tetragonal SiS2, [110], [001] shear strain component = +1.12% by optB86b-vdW => E_strained − E_unstrained 0.332 meV/atom, shear stress τ 0.437 GPa
trigonal Zn3CdMg2O6 (P3m1, #156), +1.6% biaxial strain in (10-10), no Poisson relaxation by DFT-LDA => E_strained − E_unstrained 6.779 meV/atom, mean in-plane stress σ∥ (positive = tensile) 6.710 GPa
monoclinic SnLi2GeSe3S (Cm, #8), (100)-plane biaxial strain: +0.8% by GGA-PBEsol => E_strained − E_unstrained 0.631 meV/atom, mean in-plane stress σ∥ (positive = tensile) 0.562 GPa
CsMgAgS2 (Cmme), +3% biaxial strain in the (010) plane by r2SCAN meta-GGA => E_strained − E_unstrained 7.299 meV/atom, mean in-plane stress σ∥ (positive = tensile) 1.347 GPa
zinc-blende BeSe (F-43m), +3% biaxial strain in the (001) plane by DFT-LDA => E_strained − E_unstrained 12.40 meV/atom, mean in-plane stress σ∥ (positive = tensile) 3.970 GPa
rutile SnO2 (P42/mnm), -4.5% uniaxial strain along [110] by rigid-ion Morse (force field) => E_strained − E_unstrained 32.77 meV/atom, longitudinal stress in uniaxial tension (+) or compression (−) -20.27 GPa
trigonal Ca2SrF6 (P-31m, #162), (0001)-plane biaxial strain: +0.8% by GGA-PBEsol => E_strained − E_unstrained 0.457 meV/atom, mean in-plane stress σ∥ (positive = tensile) 0.553 GPa
anatase TiO2 (I41/amd, #141), [001], [100] shear strain component = +1.5% by GFN1-xTB (tight binding) => E_strained − E_unstrained 0.272 meV/atom, shear stress τ 0.621 GPa
ilmenite-type MgGeO3 (R-3), -3% uniaxial strain along [0001] by r2SCAN meta-GGA => E_strained − E_unstrained 7.982 meV/atom, longitudinal stress in uniaxial tension (+) or compression (−) -8.783 GPa
wurtzite BP (P63mc), -0.8% uniaxial strain along [0001] by GGA-PBEsol => E_strained − E_unstrained 1.123 meV/atom, longitudinal stress in uniaxial tension (+) or compression (−) -3.779 GPa
NaGeSb (P63mc), +2% biaxial strain in the (0001) plane, other dimensions held by vdW-DF-cx => E_strained − E_unstrained 5.560 meV/atom, mean in-plane stress σ∥ (positive = tensile) 1.470 GPa
Ca2MgPAs (Cmc21), +0.8% biaxial strain in the (010) plane by r2SCAN meta-GGA => E_strained − E_unstrained 0.996 meV/atom, mean in-plane stress σ∥ (positive = tensile) 0.809 GPa